SrCaLi2Sn2 (P-3m1) by GGA-PBEsol => theoretical density 4.019 g/cc, average nearest-neighbor distance ⟨dNN⟩ 3.009 angstrom, lattice constant a 4.895 angstrom, unit cell dimension c 7.545 angstrom, average distance from the Li site to its first coordination shell 2.971 angstrom
VPbO2 (R-3m), +2% uniaxial strain along [1-100] by GGA-PBEsol (remark: without LO-TO splitting) => highest Γ-point phonon frequency 488 cm-1
CdB2GeO6 (R-3) by GGA-PBEsol (remark: doubtful) => directional harmonic mean hole mass ⟨1/mh*⟩⁻¹ 1.647 m_e
KRbMg2As2 (P4mm) by GGA-PBEsol (remark: doubtful) => static dielectric constant 12